We ran r2SCAN meta-GGA on SnPtY₂ in P2₁/m and found that its density of states at the Fermi energy including spin-orbit interaction is 0.26 per eV per atom.
When Ga₂InYCl₆ in R3 is calculated with r2SCAN+rVV10, the E(VB) − E(VB−1) is 0.36 eV.
We ran r2SCAN+rVV10 on C₂H₃N₅O₂ in P2₁2₁2₁ and found that its n(C 2p) per atom summed over filled states is 2.5, its mean energy of the filled carbon 2p states measured from the valence band edge is -5.71 eV, its n(H 1s) per atom summed over filled states is 0.6, its mean energy of the filled hydrogen 1s states measured from the valence band edge is -7.33 eV, its n(O 2p) per atom summed over filled states is 4.5 and its mean energy of the filled oxygen 2p states measured from the valence band edge is -2.77 eV.
We ran r2SCAN meta-GGA on Ag₅Se in Cmmm and found that its energy width ΔE of the hyperbolic window is 0.00 eV and its average imaginary part of the interband relative permittivity (800–2500 nm) is 15.
Measurements on Cu2Al (phase not stated) find a formation enthalpy of -16.5 kcal/mol (298 K). When Cu2Al in Cmcm is calculated with r2SCAN meta-GGA, the ΔEf is -0.22 eV/atom.
We ran r2SCAN meta-GGA on ZnPtLaGe₂ in P4/nmm and found that its La 5d PDOS at EF (states/eV/La atom) is 0.41, its La 4f PDOS at EF (states/eV/La atom) is 0.079, its Pt 5d PDOS at EF (states/eV/Pt atom) is 0.19, its Zn 3d PDOS at EF (states/eV/Zn atom) is 0.010, its Ge 4s PDOS at EF (states/eV/Ge atom) is 0.032 and its Ge 4p PDOS at EF (states/eV/Ge atom) is 0.25.
We ran r2SCAN meta-GGA on Zn₆Rh₅Mg in Immm and found that its average QTAIM charge of Mg is 1.60 e, its average QTAIM charge of Rh is -0.66 e and its average QTAIM charge of Zn is 0.28 e.
We ran r2SCAN meta-GGA on AlYB₄ in Cmmm and found that its average QTAIM atomic volume of Y is 12.9 Å^3, its average QTAIM atomic volume of Al is 4.9 Å^3 and its average QTAIM atomic volume of B is 10.9 Å^3.
We ran r2SCAN+rVV10 on C14H16N2OS in P21 and found that its ΔEf is -0.04 eV/atom.
We ran HSE06 hybrid DFT on AuCaSrSb in F4̄3m and found that its theoretical bandgap is 0.72 eV.
We ran r2SCAN meta-GGA on Ag9In2Sn in P4/mmm and found that its density of states at the Fermi energy including spin-orbit interaction is 0.30 per eV per atom.
When ZrCuIn2 in P4/mmm is calculated with r2SCAN meta-GGA, the ħω_p (intraband, unscreened) is 4.58 eV, the minimum unscreened ħω_p over polarizations is 4.46 eV, the lowest bulk plasmon energy is 13.37 eV, the solar-weighted absorptance of an optically thick sample is 49 %, the light transmittance τv of a 10 nm layer is 21 % and the energy width ΔE of the hyperbolic window is 0.00 eV.
We ran r2SCAN meta-GGA on YbNaSe₂ in R3̄m and found that its lightness (L*) is 41, its colour parameter a* is -2, its CIE 1976 b* coordinate is -11 and its C* (CIELAB color) is 11.
When In₈MgSr₂ in P4/mmm is calculated with r2SCAN meta-GGA (remark: metallic, and in good metals electrons carry most of the heat), the Pugh ratio (K/G) is 1.92, the speed of sound (longitudinal) is 3.22 km/s, the vt is 1.79 km/s, the average sound velocity is 1.99 km/s, the θD is 196 K and the amorphous limit of the lattice thermal conductivity is 0.41 W/(m K).
We ran r2SCAN shifted to the HSE06 gap on NdTbO₂CN₂ in P3m1 (remark: 4f levels left out) and found that its absorption threshold for vertical transitions at α = 1 μm⁻¹ is 5.58 eV, its theoretical offset of the absorption onset above the band gap is 0.52 eV, its absorption threshold for vertical transitions at α = 10 μm⁻¹ is 5.86 eV, its α_direct at λ = 589 nm is 0.00 per μm and its limiting efficiency of a 0.5-micrometre-thick solar cell based on the direct absorption spectrum is 0.0 %.
We ran r2SCAN meta-GGA on AlCo₄S₈ in F4̄3m and found that its ħω_p (intraband, unscreened) is 1.08 eV, its lowest bulk plasmon energy is 21.76 eV, its solar-weighted absorptance of an optically thick sample is 62 %, its light transmittance τv of a 10 nm layer is 30 % and its average imaginary part of the interband relative permittivity (800–2500 nm) is 4.8.